DFT results

Ti5WZn2 (space group I4/mmm), (100) facet, 4.5-Å-thick slab; r2SCAN+SOC; electronic DOS in a window of about ±0.2 eV centered on the Fermi energy 1.452 states/eV per atom
La3Ni2Ge2 (space group Immm), (010) facet, 8.6-Å-thick slab; PBEsol; electronic DOS in a window of about ±0.2 eV centered on the Fermi energy 0.813 states/eV per atom
BaLa3, (11-20) film, about 11 Å thick; PBEsol; electronic DOS in a window of about ±0.2 eV centered on the Fermi energy 1.743 states/eV per atom
Mg5Pd (space group P4/mmm); r2SCAN; electronic DOS in a window of about ±0.2 eV centered on the Fermi energy 0.321 states/eV per atom